Computed values

Crystal; Space group; Case; Method; Remark; Result
cubic antiperovskite Sr₃AsN; -; -; r2SCAN+rVV10; -; "ρ 4.49 g/cm3; energy relative to the most stable decomposition products 27 meV/atom; E_coh 3.85 eV per atom"
ScB₃O₆; Ibam; -; HSE06 with spin-orbit coupling; -; theoretical Eg 5.86 eV
hexagonal lithium peroxide; P6₃/mmc; -; r²SCAN; -; "shear modulus μ 58 GPa; Young's modulus 140 GPa"
CrFe₄(012) surface; Fmmm; -; r²SCAN; -; surface formation energy 2.35 J m-2
NdMg₂Ag; Fm3̄m; -; RPBE; −2.02 eV on another face; *CO adsorption energy ΔE from RPBE -1.60 eV
Ti2CBi; P63/mmc; -; r²SCAN; -; volume 15.9 Å3/atom
TiNb5C6; C2/m; -; LDA; -; "ρ 7.59 g/cm3; energy relative to the most stable decomposition products 0 meV/atom; electronic density of states at the Fermi level N(EF) 0.35 per eV per atom"
1T-germanium ditelluride(101̄1) surface; P3̄m1; -; r2SCAN+rVV10; -; surface formation energy 0.20 J m-2
Bi2P4O13; C2/c; (001) surface; r²SCAN; -; VBM depth below vacuum 6.81 eV
RuTeSe; P2₁3; V_Se⁰; r2SCAN+rVV10; -; net magnetic moment of the vacancy supercell relative to the pristine supercell 0.00 μ_B
SrBiVO₅(010) surface; P1̄; -; r2SCAN+rVV10; -; surface formation energy 0.74 J m-2
CsAg3Te2; C2/m; (001) surface; r2SCAN+rVV10; -; surface formation energy 0.33 J m-2
ZnSiAsP(010) surface; Cc; -; the study of adsorption in HSE06+D4 (starting from r2SCAN's structures); -; "HSE06-D4 Ead of O 0.29 eV; HSE06-D4 Ead of S -0.21 eV; HSE06-D4 adsorption energy of O relative to that of S 0.496 eV"
Hf₄CN₃; R3̄m; Pᵢ; r²SCAN; with one N atom pushed out of its site; "P binding energy (one added atom) -5.22 eV; V(host + one P atom) − V(host) 21.5 Å^3"
MgAg6Zn6; R-3; (52-70) surface; r²SCAN; -; work function 4.42 eV
Heusler ScCu₂Al(221) surface; -; -; r²SCAN; -; surface formation energy 1.67 J m-2
Fe₅Ni₄; I4/mmm; -; r²SCAN; -; "elongation ratio of the Wulff shape 1.04; particle flatness (Wulff model) 1; fractional area of the dominant set of symmetry-equivalent faces on the Wulff polyhedron 45 %; mean specific surface energy of the Wulff polyhedron 2.365 J m-2; formation energy at a particle size of 5 nm 0.157 eV per atom; sphericity of the Wulff shape 0.96"
LaCu₂Sb₂; P4/nmm; -; r2SCAN+rVV10; -; "shear modulus μ 28 GPa; Young's modulus 75 GPa"
Ca₃Bi₂Te₆; R3̄m; -; r2SCAN+rVV10; -; volume 33.6 Å3/atom
Si₂Te; Cmcm; -; r2SCAN+U+rVV10; -; compression modulus 38 GPa
Cd₈Zn₂₃AuTe₃₂; P4̄2m; -; r2SCAN+rVV10; -; "ρ 5.84 g/cm3; energy relative to the most stable decomposition products 25 meV/atom; E_coh 2.57 eV per atom; electronic density of states at the Fermi level N(EF) 0.20 per eV per atom"
lithium hexaboride (LiB₆); Pm3̄m; (110) facet; r²SCAN; -; surface formation energy 1.41 J m-2
Li₅InSn; R3m; -; r²SCAN; -; enthalpy of formation -0.40 eV per atom
Ra₄SrHf₅O₁₅(011̄8) surface; R3̄m; -; r²SCAN; -; surface formation energy 1.28 J m-2
Zn₂Ge₂SbP₃; C2; -; r2SCAN+rVV10; -; compression modulus 77 GPa
Zn₁₆GeSi₇O₃₂; I4̄; -; r2SCANh; -; enthalpy of formation -2.22 eV per atom
CoPt₄(107) surface; I4/mmm; -; r²SCAN; -; surface formation energy 1.82 J m-2
Sr₄Ca₁₁CuO₁₆(110) surface; I4/mmm; -; r²SCAN; -; surface formation energy 1.40 J m-2
Zr₃Zn₂O(110) surface; P4₁32; -; r²SCAN; -; work function 3.60 eV
HfTa₄As₄(210) surface; I4/m; -; r²SCAN; -; surface formation energy 1.36 J m-2
HfTaB₃(111) surface; Cmcm; -; r²SCAN; -; surface formation energy 3.17 J m-2
MgCl6; C2/m; -; r2SCAN+rVV10; -; "shear modulus μ 8 GPa; Young's modulus 21 GPa"